DFT results

HISS gives monoclinic Pb3SSe2 [C2/m, monoclinic] a V/N of 28.2 A^3/atom.
PET-MAD-S 1.6 (machine-learned potential) gives monoclinic SrCu2In5 [C2/m, monoclinic] a V/N of 22.8 A^3/atom.
DFT (r2SCAN) predicts that the (100) surface of InAlSe2 [C2/c] (12.0 Å film) has a surface energy per unit area of 0.12 J m⁻².
M11 gives a neutral nickel vacancy defect (Vac_Ni) in tetragonal Pd3NiS4 [P42/m, tetragonal] (32-atom host supercell) (remark: doubtful) a total magnetization of the cell of 0.000 μB.
DFT (r2SCAN) gives hexagonal SrPd2Al(10-10) surface [P63/mmc, hexagonal] (slab thickness = 7.5 Å) a surface energy per unit area of 1.25 J m⁻².
DFT-PBEsol predicts that a substitutional hafnium impurity at the titanium site (Hf_Ti) (8-fold site) in orthorhombic Ti3Co5 [Cmmm, orthorhombic] (1 in every 12 substituted) has a density of states within about 0.4 eV of the Fermi energy of 0.780 states/eV per atom, a spin polarization ratio near the Fermi energy of -10.05 %, a total magnetization of the cell of 2.156 μB and a maximum atom-resolved spin moment of 0.407 μB.
DFT (r2SCAN) gives rhombohedral ordered BaS0.25Se0.75 [R-3m, rhombohedral] a V/N of 35.8 A^3/atom.
DFT (LDA) predicts that hexagonal InBiSb [P63/mmc, hexagonal] has a density of states within about 0.4 eV of the Fermi energy of 0.538 states/eV per atom.